DFT results

We ran LDA on Ba3Hf2O7 (Ruddlesden-Popper) (stress-free, space group I4/mmm, the ideal Ruddlesden-Popper cell's axes a ≤ b) (remark: the same calculation in r2SCAN+rVV10 missed its lab check) and found that its soft-mode share of the ionic permittivity along a is 0.51 and its soft-mode share of the ionic permittivity along b is 0.51.

When SrTiO3 (perovskite) ((110) film at -2% biaxial strain, space group Imma, pseudocubic axes a ≤ b) is calculated with LDA (remark: the same calculation in r2SCAN+rVV10 missed its lab check; functionals disagree on whether it's polar; r2SCAN+rVV10 missed a lab check of how strain shifts anatase's soft mode; omits the quantum motion that keeps real SrTiO3 non-polar), the soft-mode share of the ionic permittivity along a is 0.50 and the soft-mode share of the ionic permittivity along b is 0.50.

When a cell of 16 MgO formula units in the NaCl structure with 2 Be substituting for Mg (one quasi-random cell, (001) film clamped to the lattice of VN, space group P1, pseudocubic axes a ≤ b) is calculated with LDA (remark: the same calculation in r2SCAN+rVV10 missed its lab check; r2SCAN+rVV10 missed a lab check of how strain shifts anatase's soft mode), the soft-mode share of the ionic permittivity along a is 0.08 and the soft-mode share of the ionic permittivity along c is 0.10.

We ran PBEsol on BaTiO3 (perovskite) ((001) film at 0% biaxial strain, space group R3m, pseudocubic axes a ≤ b) (remark: the same calculation in r2SCAN+rVV10 missed its lab check; the cell is polar, so this may be a frozen ferroelectric's response; r2SCAN+rVV10 missed a lab check of how strain shifts anatase's soft mode) and found that its soft-mode share of the ionic permittivity along a is 0.25 and its soft-mode share of the ionic permittivity along b is 0.25.

When KNbO3 (perovskite) ((001) film at 0% biaxial strain, space group R3m, pseudocubic axes a ≤ b) is calculated with LDA (remark: the same calculation in r2SCAN+rVV10 missed its lab check; the cell is polar, so this may be a frozen ferroelectric's response; r2SCAN+rVV10 missed a lab check of how strain shifts anatase's soft mode), the soft-mode share of the ionic permittivity along a is 0.75 and the soft-mode share of the ionic permittivity along b is 0.75.